First-principles data

| formula | case | theory | remark | r_min(In-In) within the cluster [angstrom] | nearest-neighbor distance to a surface O atom [angstrom] | Σq_Bader over the cluster atoms [e] | Σm_Hirshfeld over the cluster atoms (spin only) [μB] | E_adh, frozen free-cluster reference (positive = bound) [eV] |
|---|---|---|---|---|---|---|---|---|
| 4-atom In nanocluster on W(110) with O occupying threefold hollows in a (2×1) superstructure at 50% of a monolayer | most favorable lying-down configuration | r2SCAN+rVV10 | - | 3.06 | 2.45 | 1.49 | 0.0 | 7.65 |
| a 5-atom In cluster on hydroxylated monoclinic HfO2(-111), with 2.3 terminal OH and 2.3 bridging OH per nm² | lowest flat-lying form | r2SCAN+rVV10 | the flat form isn't level | 2.89 | 2.33 | 0.67 | 0.6 | 2.82 |